| Compound | Space group | Method | Result |
|---|---|---|---|
| La2NiAu3Ge4 | P-4m2 | r2SCAN | interband ε2 (0.5 eV) 61; interband ε2 (0.75 eV) 35; interband ε2 (1 eV) 21; interband ε2 (1.25 eV) 20; interband ε2 (1.5 eV) 22; interband ε2 (2 eV) 19 |
| Zn6Ga2Al | P-1 | r2SCAN | unscreened plasma energy of free electrons 9.77 eV; least unscreened plasma energy over polarisations 8.74 eV; lowest plasmon 13.27 eV; plasmonic quality −ε1/ε2 at 633 nm 1.3; sunlight absorbed by an opaque piece 13 %; daylight through a 10 nm film 10 % |